{"formula": "gaseous BF2Cl", "case": "name: chlorodifluoroborane", "xc": "binary-encounter-Bethe (BEB) theory on G0W0 levels//ωB97X-D3(BJ)", "remark": "not checked against measurements", "peak position of the electron-impact ionization cross section [eV]": 94}
{"formula": "dissociation of adsorbed CH3CH2CH2 into CH3CH2CH* and H* on Al-terminated ZrAl3(110) (D0₂₃ structure)", "xc": "optB88-vdW//rev-vdW-DF2", "remark": "the same calculation in rev-vdW-DF2 missed its lab check", "forward activation barrier from the adsorbed reactant [eV]": 1.35}